{"formula": "Bi2SeS2", "sg": "R-3m, no. 166", "xc": "r²SCAN", "bulk modulus [GPa]": 23}
{"formula": "NiPSe", "sg": "Pbcn, no. 60", "xc": "r2SCAN+rVV10", "bulk modulus [GPa]": 69}
{"formula": "Hf3C2Cl2", "sg": "R-3m, no. 166", "xc": "r²SCAN", "bulk modulus [GPa]": 55}
{"formula": "Ba3Ta6Si4O26", "sg": "P-62m, no. 189", "xc": "r²SCAN", "bulk modulus [GPa]": 111}
{"formula": "BaZnSiO4", "sg": "Pna2_1, no. 33", "xc": "r²SCAN", "bulk modulus [GPa]": 88}
{"formula": "Y4CoSc3W4O24", "sg": "P1, no. 1", "xc": "r2SCAN+rVV10", "bulk modulus [GPa]": 176}
{"formula": "Hg2In3", "sg": "R-3m, no. 166", "xc": "r²SCAN", "bulk modulus [GPa]": 37}
{"formula": "Ta5W4B2", "sg": "Pmmn, no. 59", "xc": "r²SCAN", "bulk modulus [GPa]": 276}